Computed values

Task: estimate the LDA result for Ge$_7$C (Amm2).
Answer: E$_f$ 0.42 eV/atom

Q: What does LDA give for the scandium aluminum telluride ScAlTe$_3$ (P3m1) (remark: doubtful: the gap is so narrow that the bands may be inverted)?
A: The CBM effective mass is 0.48 m₀.

Q: What does PBEsol give for the strontium zirconium telluride SrZrTe$_3$ (P6$_3$/mmc) (remark: doubtful)?
A: The density of states within about 0.2 eV of the Fermi energy is 0.432 states/eV per atom.

Task: estimate the LDA result for FeCoPtNi (Pmmm).
Answer: volume per atom 11.6 A^3/atom

Q: What does r2SCAN give for Cd2SSe (P-4m2) (+2.4% shear strain between [100] and [001])?
A: The calculated E$_g$ is 1.26 eV.

Q: What does r2SCAN give for the magnesium zinc indium nitride Mg$_3$Zn$_3$In$_4$N$_8$ (C2)?
A: The volume per atom is 13.7 A^3/atom.

Q: What does r2SCAN give for Zn$_3$PAs (Cmme) (at a pressure of 8 GPa)?
A: The longest P–X distance (X = first-shell neighbor) is 2.387 angstrom and the (V − V$_0$)/V$_0$ is -8.392 %.

Q: What does MEAM (force field) give for Fe4CoNi3 (I4/mmm) (-1.5% uniaxial strain along [001])?
A: The volume per atom is 11.4 A^3/atom.